Simulation summary

1. Cd2HgAsI3 in Pm: BEEF-vdW formation energy -0.49 eV/atom
2. MgSc2Cd in P4/mmm: r2SCAN formation energy -0.20 eV/atom
3. Ba4O3 in P-43m: LDA formation energy -2.31 eV/atom
4. Sc2CH2 in P-3m1: RPA@r²SCAN formation energy -0.71 eV/atom
5. BaNiO3 in P63mc: PBEsol formation energy -1.78 eV/atom
6. TaW2N3 in R32: PBEsol formation energy -0.64 eV/atom
7. Bi4TeSO12 in C222: PBEsol formation energy -1.25 eV/atom
8. TaGe in P-6m2: HSE06 formation energy -0.19 eV/atom